transition state for F diffusion into Ni/Si-terminated NiSi(111), axes b < a < c, the most weakly bound atom of an adsorbed layer of 5.2 F atoms/nm² (4 per cell), with the others left on the surface, between its most stable site up to 2.15 Å deep and that 2.15 to 4.3 Å deep by rev-vdW-DF2 -> maximum displacement of a substrate atom due to all F atoms in the supercell 0.74 Å, host-lattice strain energy per cell due to all F atoms 2.06 eV
ZnF2(110), reaction Zn* + 2 F* + 2 iPrOH(g) → Zn vacancy + Zn(OiPr)2(g) + 2 HF(g) at a top Zn atom (originally bonded to 5 F), 1.65 nm² cell by rev-vdW-DF2//r²SCAN+rVV10 (remark: r2SCAN+rVV10 missed its lab check on which materials etch) -> overall ΔE per removed atom 3.68 eV
Ir(cod)Cp adsorbed on Ir(111) precovered with 1.2 (Cp) per nm², 1.61 nm² cell, cod: 1,5-cyclooctadiene by r²SCAN+rVV10//rev-vdW-DF2 (remark: the same calculation in rev-vdW-DF2 missed its lab check on clean surfaces) -> formation energy (against Ir(cod)Cp(g)) -1.33 eV
Al4Sb3As (space group P-43m), La on Al's site, an ordered alloy by hybrid DFT (HSE06) -> stable dopant charge state q (the only one) 0.00 e
Mo (space group Im-3m), ordered S-for-Mo substitution (1 per 16 Mo sites), neutral Mo15S cell of symmetry P4mm, in tension along [100], other stresses relaxed by RPBE (remark: the cell distorts with no load, and only one orientation of that was followed) -> true stress at 1% elongation 2.71 GPa, true stress at 2.5% elongation 6.51 GPa, true stress at 5% elongation 11.9 GPa, true stress at 7.5% elongation 15.9 GPa, true stress at 10% elongation 17.7 GPa, true stress at 12.5% elongation 18.2 GPa
gas-phase oxidative addition of SiH2Cl2 to RuH2(PF3)3 to form RuH3(SiHCl2)(PF3)3 by PW6B95-D3(BJ) on a saddle from the learned potential OrbMol-v2 (remark: not checked against measurements; DFT didn't confirm this saddle) -> TS electronic energy relative to the isolated reactants (singlet surface, step 2 of 2) -105.2 kJ/mol
monoclinic ZrO2 (space group P21/c), C on O's site next to Nb on Zr's site, charge 0, spin 1/2, on the O site with 4 Zr at a mean 2.21 Å, about C1 symmetry, nucleus: Nb with 6 O at 1.94 to 2.33 Å and 1 C at 2.01 Å, part of the defect, 2.01 Å from the atom with the most spin by PBEsol on HSE06 geometries (remark: transition-metal guests' couplings missed their lab check; this charge is never the stable one) -> A_iso(⁹³Nb) -28.5 MHz, axial part (A∥ − A_iso)/2 of the niobium-93 hyperfine tensor 5.46 MHz
β-Ga2O3 (space group C2/m), N on O's site next to Si on Ga's site, charge 0, at a 4-fold site of O and a 4-fold site of Ga, Cs symmetry by RPBE at r²SCAN's lattice -> mean Si–O distance (defect Si to 3 O neighbours) 1.677 Å, N–Si bond length at the defect 1.709 Å
the reaction CH3OH* → CH2OH* + H* on Ru(10-15) precovered with 2.4 Me-amd per nm², 1.69 nm² cell, Me-amd: N,N'-dimethylacetamidinate by harmonic transition-state theory on optB88-vdW//rev-vdW-DF2 (remark: the same calculation in rev-vdW-DF2 missed its lab check on clean surfaces' barriers) -> lg(k_fwd/s⁻¹) at 200 °C 6.0, lg(k_fwd/s⁻¹) at 300 °C 7.1, lg(k_fwd/s⁻¹) at 400 °C 7.9, log10 of the site-normalized backward rate constant in s⁻¹ at unit coverages, 300 °C 5.7
cyclo-[CH2CH2CH2CH2CH2] on Al-terminated NiAl(100) by detailed balance with unit sticking on optB88-vdW//rev-vdW-DF2 (remark: the same calculation in rev-vdW-DF2 missed its lab check on binding energies) -> log10(k_des/s⁻¹) at 200 °C 10.8, log10(k_des/s⁻¹) at 300 °C 11.6, log10(k_des/s⁻¹) at 400 °C 12.1
wurtzite BeO, boron replacing beryllium, net spin 1 μB at charge -2 and 0 μB at charge -3, in a metastable form at charge -2 by DFT (r2SCAN) (remark: one charge is never the lowest (negative U); such values missed their lab check) -> ΔE_rel at q = -2, initial geometry q = -3 2.39 eV, ΔE_rel at q = -3, initial geometry q = -2 2.48 eV
polar orthorhombic (Pca21) HfO2 with Mg on 6.25% of the cation sites and compensating vacancies on 3.12% of the O sites, (111) film at +2% biaxial strain, one quasi-random Hf30Mg2O62 cell, lowest unconstrained path found for polarization reversal in 32 formula units by r²SCAN+rVV10 -> V‡ per cation site 33.52 Å³, calculated band gap (at the transition state) 4.62 eV